DFT results

Mo1 Pt1 S6 V1 (Cm), fixed PtVMoSe<sub>6</sub> cell / r2SCAN+rVV10 / calculated energy gap: 0.00 eV
Mg4Pt2GaSn (P-6m2), +1% uniaxial strain along [1-100] / DFT (LDA) / calculated energy gap: 0.00 eV
In1 Pd3 Sn2 (P-6m2), P = 3 GPa / DFT-HSE06 / calculated energy gap: 0.00 eV
TiNi5Cu2 (I4/mmm), -0.8% biaxial strain in the (001) plane / HSE12 / calculated energy gap: 0.00 eV
Cr1 N1 Nb1 (P4/nmm) / DFT-HSE06 / calculated energy gap: 0.00 eV
C<sub>10</sub>H<sub>18</sub>Br<sub>2</sub>Sb<sub>4</sub>Te<sub>2</sub>Sn (P-1) / DD-r2SCANH / calculated energy gap: 1.90 eV
O1 Rb2 (Pnma) / DFT-PBEsol / calculated energy gap: 1.89 eV
Pt1 S6 Ti2 (C2/m), P = 6 GPa / optB88-vdW / calculated energy gap: 0.00 eV
Pt3 V1 (I4/mmm), fixed VAg<sub>3</sub> cell / DFT-HSE06 / calculated energy gap: 0.00 eV
Fe5 Ge1 W4 (P4/mmm) / DFT-r2SCAN / calculated energy gap: 0.00 eV
As3 N5 (C2/c) / DFT-r2SCAN / calculated energy gap: 2.29 eV
Fe1 Pd1 Pt2 (Imm2) / HSEsol / calculated energy gap: 0.00 eV